At the PET-OMat-S (machine-learned potential) level, Au1 Sb3 Sn2 (Cc) shows a lowest zone-center optical phonon frequency (negative if imaginary) of 23.57 1/cm.
At the SevenNet-0 (machine-learned potential) level, Ga1 Mo6 Ni1 (Pm-3) shows a lowest zone-center optical phonon frequency (negative if imaginary) of 124.1 1/cm.
At the EAM (force field) level, Ag1 Co4 Fe1 (Pmm2) shows a lowest zone-center optical phonon frequency (negative if imaginary) of 79.48 1/cm.
According to PET-OMat-S (machine-learned potential), Cl6 Hf2 Li1 (P-31m) has a lowest zone-center optical phonon frequency (negative if imaginary) of -56.64 1/cm.
At the GGA-PBEsol level, PtCu6 (Fmmm) shows a lowest zone-center optical phonon frequency (negative if imaginary) of -73.28 1/cm.
At the r2SCAN+D3(BJ) level, C6H3I3 (P212121) (at 4.5 GPa) shows a lowest zone-center optical phonon frequency (negative if imaginary) of 34.06 1/cm.
According to MACE-MPA-0 (machine-learned potential), Al2 Ca1 O6 Zr1 (P4/mmm) has a lowest zone-center optical phonon frequency (negative if imaginary) of -204.6 1/cm.
According to PET-OMat-S (machine-learned potential), Al2 Ge1 Ru12 (I4/m) has a lowest zone-center optical phonon frequency (negative if imaginary) of 104.3 1/cm.
According to GGA-PBEsol, Hg1 K1 Te1 (C2/m) has a lowest zone-center optical phonon frequency (negative if imaginary) of 40.32 1/cm.
According to GGA-PBEsol, Al1 Cu2 Ti1 (P4/mmm) has a lowest zone-center optical phonon frequency (negative if imaginary) of 145.2 1/cm.
At the PET-OMat-S (machine-learned potential) level, PtCoPb2O6 (R-3) shows a lowest zone-center optical phonon frequency (negative if imaginary) of -43.16 1/cm.
According to SevenNet-l3i5 (machine-learned potential), O8 P2 Sn1 Sr1 (C2/m) has a lowest zone-center optical phonon frequency (negative if imaginary) of -28.59 1/cm.